Simulation summary

## wurtzite aluminium nitride, zinc–titanium defect pair (ZnAl–TiAl), charge -1, spin 1/2, about Cs symmetry, nucleus: Al with 4 N at 1.87 to 1.91 Å, 3.19 Å from the atom with the most spin, mean of 2 alike
r²SCAN on HSE06 geometries results
remark: the isotropic part lacks core polarization
isotropic ²⁷Al hyperfine coupling a: 10.8 MHz
axial ²⁷Al hyperfine coupling b (A∥ = a + 2b): 1.02 MHz

## α-aluminium oxide, interstitial ruthenium atom (Ru_i), charge +3, spin 1/2, about C1 symmetry, nucleus: Al with 6 O at 1.85 to 1.99 Å, 3.37 Å from the atom with the most spin, the higher in isotropic coupling's size of 2 such
HSE06 results
remark: the isotropic part lacks core polarization
isotropic ²⁷Al hyperfine coupling a: 8.85 MHz
axial ²⁷Al hyperfine coupling b (A∥ = a + 2b): 1.31 MHz